DFT results

Formula & System & Theory & Remark & C_Q(⁶⁷Zn) [MHz] \\
\hline
amorphous InGaZnO4 of low density (5.53 g/cm³) & Zn atom (bonded to 4 O; 2.70 Å from the defect) at an O vacancy holding one H (charge +1; as H on metal; the missing O was bonded to 1 In, 2 Ga and 1 Zn; nearest metals Ga at 1.7 Å, In at 2.5 Å, Ga at 2.6 Å, Zn at 2.7 Å and Ga at 3.4 Å) & LAK on r²SCAN geometries & such values missed their lab check; a learned potential made the glass & -35.2 \\